When a nanosheet of rhombohedral GeCrTe₃ (R3̄) (1 ML) is calculated with PBE+D3(BJ) (remark: doubtful: the gap is so narrow that the bands may be inverted), the hole eff. mass (directional harmonic avg.) is 0.176 m0.
When Zr2SSe3 (Cm) is calculated with DFT (LDA), the hole eff. mass (directional harmonic avg.) is 0.338 m0.